Calculated properties

Crystal & Symmetry & System & Functional & Result \\
\hline
Ca6Ga2Sb & No. 71 & - & r²SCAN & nearest neighbours (Ga–Ga) 2.53 Å; nearest neighbours (Ca–Ga) 3.03 Å; nearest neighbours (Ca–Sb) 3.26 Å \\
Au3GeSb2 & No. 139 & - & r²SCAN & interband ε2 (3 eV) 7.4; interband ε2 (5 eV) 3.6 \\
P3Sc2Ti & No. 12 & - & r²SCAN & electrons per atom (filled shells, Sc 3d) 1.9; electrons per atom (filled shells, Ti 3d) 2.8; band centre from the Fermi level (filled shells, Ti 3d) -2.94 eV; electrons per atom (filled shells, P 3p) 4.0; band centre from the Fermi level (filled shells, P 3p) -3.40 eV \\
AuGa4PdSr2 & No. 38 & - & r²SCAN & permittivity at 633 nm (ε1) -5.9; permittivity at 633 nm (ε2) 11 \\
B2GaRu5W2 & No. 127 & Mössbauer hyperfine parameters of 99Ru & r²SCAN & mean isomer shift against Ru metal -0.22 mm/s \\
In2Sc3Zn & No. 123 & - & r²SCAN & resistivity times mean free path along worst axis 86.3 ×10⁻¹⁶ Ω m² \\
Cr2O14P4Ra & No. 2 & - & r2SCAN+U & nearest neighbours (P–O) 1.49 Å; nearest neighbours (Cr–O) 1.94 Å; nearest neighbours (Ra–O) 2.81 Å \\
W3Pt2N & P4132 & - & r²SCAN & states at the Fermi level 0.22 per eV per atom \\